{"compound": "In₂GaAlNP₃", "space_group": "Cm, monoclinic", "method": "GFN1-xTB (tight binding)", "remark": "doubtful: it includes the strain energy of another functional's geometry", "energy of mixing from Ga3AlNP3 and In3AlNP3 in the R3m structure [meV/atom]": -106.2}
{"compound": "In5GaAl2N2P6", "space_group": "Cm", "method": "r2SCAN meta-GGA", "energy of mixing from Ga3AlNP3 and In3AlNP3 in the R3m structure [meV/atom]": -24.22}